Calculated properties

A gold-for-mercury substitution (Au_Hg) in montroydite (HgO) (space group Pnma) (1 of 16 replaced) was studied in r²SCAN+D3(BJ), where its a equals 6.664 Å, its lattice parameter b equals 5.422 Å, its lattice constant c equals 3.553 Å, its mean dopant-site bond length (CN = 2) equals 2.036 Å and its relative change in volume per atom equals -1.252 %.
Within r2SCAN, Mo substituting for V (8-fold site) in V5W4 (space group I4/mmm) (1 in 15) is found to have an a of 9.205 Å, a lattice constant c of 3.079 Å, a mean dopant-site bond length (CN = 8) of 2.672 Å and a relative change in volume per atom of 0.724 %.
Within PBEsol, hexagonal Ta₂VN₃ (space group P6̄m2) is found to have an a of 2.873 Å and a lattice constant c of 8.369 Å.
Within HSE06, monoclinic MgMnF₄ (space group P2₁/c) is found to have an a of 5.713 Å, a lattice parameter b of 4.797 Å and a lattice constant c of 5.699 Å.
Within PBEsol, Ga substituting for Pd (site 2 of 2) in Na2Pd3O4 (space group Immm) (1 in 12) is found to have an a of 3.042 Å, a lattice parameter b of 5.470 Å, a lattice constant c of 13.15 Å, a mean dopant-site bond length (CN = 4) of 1.973 Å and a relative change in volume per atom of 0.175 %.
tetragonal Sc₂NbZn (space group P4/mmm) was studied in r2SCAN, where its a equals 3.124 Å, its lattice constant c equals 8.000 Å, its D_calc equals 5.278 g/cm3, its mean NN distance equals 2.936 Å and its minimum atomic pair distance r_min equals 2.891 Å.
rhombohedral CoNi₃Cu₃ (space group R3m) was studied in r2SCAN, where its a equals 2.482 Å and its lattice constant c equals 43.06 Å.
A platinum-for-magnesium substitution (Pt_Mg) in akimotoite (MgSiO₃) (space group R3̄) (1 of 8 replaced) was studied in r2SCAN, where its a equals 4.747 Å, its lattice constant c equals 13.81 Å, its mean dopant-site bond length (CN = 6) equals 2.201 Å and its relative change in volume per atom equals 2.526 %.
Within r2SCAN, Fe substituting for Pd in SrZrPdTe3 (space group P21/m) (1 in 4) is found to have an a of 8.228 Å, a lattice parameter b of 4.176 Å, a lattice constant c of 10.42 Å, a mean dopant-site bond length (CN = 8) of 2.893 Å and a relative change in volume per atom of 0.193 %.
A zinc-for-aluminum substitution (Zn_Al) in tetragonal YGaAl₂ (space group P4/mmm) (1 of 16 replaced) was studied in r2SCAN, where its a equals 4.220 Å, its lattice constant c equals 4.264 Å, its mean dopant-site bond length (CN = 12) equals 2.988 Å and its relative change in volume per atom equals -0.188 %.
PtSnTe (space group Pca21) was studied in r2SCAN, where its a equals 6.543 Å, its lattice parameter b equals 6.568 Å and its lattice constant c equals 6.527 Å.
Within r2SCAN, tetragonal TiVC (space group I4̄2d) is found to have an a of 6.906 Å, a lattice constant c of 6.056 Å, a D_calc of 5.097 g/cm3, a mean NN distance of 2.039 Å and a minimum atomic pair distance r_min of 2.014 Å.
orthorhombic CuGeNO (space group Pmc2₁) was studied in r2SCAN, where its a equals 3.067 Å, its lattice parameter b equals 6.755 Å, its lattice constant c equals 5.110 Å, its D_calc equals 5.213 g/cm3, its mean NN distance equals 1.810 Å and its minimum atomic pair distance r_min equals 1.760 Å.
Within r2SCAN, Mn2ZnC (space group R-3m) is found to have an a of 2.856 Å and a lattice constant c of 19.16 Å.
Within r2SCAN, Sb substituting for S (site 5 of 5) in Mg3Zn5S5Te3 (space group P3m1) (1 in 15) is found to have an a of 4.104 Å, a lattice constant c of 26.89 Å, a mean dopant-site bond length (CN = 4) of 2.610 Å and a relative change in volume per atom of 1.498 %.
monoclinic In₄GaAs₄Sb (space group Cm) was studied in r2SCAN, where its a equals 14.29 Å, its lattice parameter b equals 4.319 Å, its lattice constant c equals 10.58 Å, its D_calc equals 5.540 g/cm3, its mean NN distance equals 2.595 Å and its lattice angle β of the conventional cell equals 119.3 degrees.
orthorhombic LiLaSn₂ (space group Cmcm) was studied in r2SCAN, where its a equals 4.626 Å, its lattice parameter b equals 19.26 Å, its lattice constant c equals 4.546 Å, its D_calc equals 6.287 g/cm3, its mean NN distance equals 2.816 Å and its minimum atomic pair distance r_min equals 2.556 Å.
A scandium-for-niobium substitution (Sc_Nb) in rhombohedral Zr₂Nb₃Fe (space group R3̄m) (Sc doping level: 16.7%) was studied in r2SCAN, where its a equals 5.688 Å, its lattice constant c equals 12.00 Å, its mean dopant-site bond length (CN = 12) equals 2.974 Å and its relative change in volume per atom equals 1.098 %.
A copper-for-ruthenium substitution (Cu_Ru) in monoclinic Ta₂RuSi₂ (space group C2/m) (1 of 6 replaced) was studied in r2SCAN, where its a equals 8.669 Å, its lattice parameter b equals 8.663 Å, its lattice constant c equals 3.946 Å, its mean dopant-site bond length (CN = 4) equals 2.423 Å and its relative change in volume per atom equals -0.805 %.
A boron-for-carbon substitution (B_C) in cubic V₃Al₂C (space group P4₁32) (B doping level: 12.5%) was studied in r2SCAN, where its a equals 6.651 Å, its mean dopant-site bond length (CN = 6) equals 2.140 Å and its relative change in volume per atom equals 0.547 %.
Within r2SCAN, TaRu2Rh (space group P4/mmm) is found to have an a of 3.853 Å and a lattice constant c of 3.899 Å.
Within r2SCAN, cubic MoZn₃ (space group Pm3̄m) is found to have an a of 3.826 Å.
monoclinic Zn₈S₃Se₂Te₃ (space group Pm) was studied in PBEsol, where its a equals 6.965 Å, its lattice parameter b equals 4.034 Å and its lattice constant c equals 13.36 Å.
La3Cu2Sn2 (space group Immm) was studied in r2SCAN, where its a equals 4.464 Å, its lattice parameter b equals 4.539 Å, its lattice constant c equals 19.07 Å, its D_calc equals 6.713 g/cm3, its mean NN distance equals 2.847 Å and its minimum atomic pair distance r_min equals 2.403 Å.